Calculated properties

[PBEsol] Mn3Fe3Pt2Ni2 (space group P4mm): volume = 12 Å³/atom
[SOGGA] TaAs2 (space group C2/m, #12), -3% [010] uniaxial strain: volume = 17 Å³/atom
[N12] Fe7Co (space group I4/mmm, #139): formation energy = 0.0 eV/atom
[r2SCAN] CaCoNiGe2 (space group P4_2/mmc, #131): density = 6.161 g/cm³, mean distance to the nearest neighbour = 2.498 Å, lattice constant a = 4.026 Å, lattice constant c = 10.07 Å, mean distance from the Ge site to its 5 nearest neighbours = 2.402 Å
[r2SCAN] Y3TaO7 (space group Cmcm): lattice constant a = 7.410 Å, lattice constant b = 10.49 Å, lattice constant c = 7.471 Å, density = 6.399 g/cm³, mean distance to the nearest neighbour = 2.092 Å
[PET-OMAD-S (machine-learned potential)] Zr2Ni12Si7 (space group P-3, #147): volume = 12 Å³/atom
[MS-B86bl] Sc3GaAl4N8 (space group Cm, #8), ε_biax = -2% in the (010) plane (remark: doubtful): hole mass (harmonic mean over directions) = 3.136 m_e
[TM] BiHf5N4 (space group C2/m, #12): density of states within about 0.2 eV of the Fermi level = 0.456 states/eV per atom
[HSE06] Ag2PbSiO4 (space group I-4, #82): volume = 15 Å³/atom
[HSE06] In5Ga3P4As4 (space group Cm, #8), ε_biax = +1.5% in the (010) plane: lattice constant a = 13.79 Å, lattice constant b = 8.141 Å, lattice constant c = 10.02 Å, density = 4.911 g/cm³, mean distance to the nearest neighbour = 2.490 Å, shortest distance from Ga to its first shell of neighbours = 2.404 Å
[r2SCAN] Ca4Mg4Si3Ge (space group I4mm): volume = 23 Å³/atom
[r²SCAN+rVV10] Pt5Ni4Cu (space group P4/mmm, #123): density of states within about 0.2 eV of the Fermi level = 0.871 states/eV per atom, spin polarisation near the Fermi level = -56.19 %, largest spin moment on one atom = 0.968 μB
[MACE-MPA-0 (machine-learned potential)] Au5Al (space group Pmmn, #59): lowest optical phonon at the zone centre (negative if imaginary) = 34.26 cm⁻¹
[PBEsol] CdPb4SeTe4 (space group Imm2, #44): bulk modulus = 39 GPa
[PBEsol] Ir3Ag2Cu2 (space group I4mm): formation energy = 0.2 eV/atom
[PET-OMat-S (machine-learned potential)] RhCo3 (space group P-6m2): volume = 12 Å³/atom